When a Cl atom (in ClMoO2; bonded to Mo, and to Ti of the surface) of the adsorbed product of the step MoO2Cl2 → MoO2Cl* + Cl* on bare TiN(100) (coverage 0.86 per nm²) is calculated with RPBE ΔSCF on r²SCAN+rVV10 geometries (remark: not checked against measurements; the product may have lower forms), the core-level Cl 2p3/2 binding-energy shift (relative to Cl bonded to Mo in gaseous MoO2Cl2, after adding the adsorbate-free surface's work function) is -4.31 eV. When an O atom (bonded to 3 In; 1.66 Å from the defect) at interstitial H (charge -1; as a hydroxyl; nearest metals In at 2.6 Å, In at 2.7 Å, In at 2.8 Å, In at 2.9 Å and In at 2.9 Å) in amorphous In₂O₃ is calculated with LAK on r²SCAN geometries (remark: such values missed their lab check; a learned potential made the glass; it may ionize in a larger cell; metals trap two of the electrons, and in HSE06 such forms are almost never as stable as charge +1; includes a lasting rearrangement of the glass), the quadrupole coupling C_Q of ¹⁷O is 3.47 MHz. We ran r²SCAN + spin-orbit coupling on V₃CAs in Cmcm (r2SCAN-optimized geometry with lattice parameters a < c < b) and found that its mean Fermi velocity is 3.06 ×10⁵ m/s. When a loss peak (mostly the O-H stretch of OH bonded to Si) in the infrared difference spectrum (after less before, reacting groups only, field normal to the surface, 20 cm-1 line width) of the step O-H* + Hf(NEtMe)4 → O-Hf(NEtMe)3* + HNEtMe on fully passivated Si(100)-2×1 with one OH on each dimer atom along one side of the row and one H on each along the other (cell covering 1.2 square nanometres) is calculated with r²SCAN+rVV10 (remark: not checked against measurements; this method's intensities are noisy on Si and Ge, and weak ones by twofold or more; the product may have lower forms), the infrared intensity lost (per cell, as that of one line of the same height) is 43 km/mol.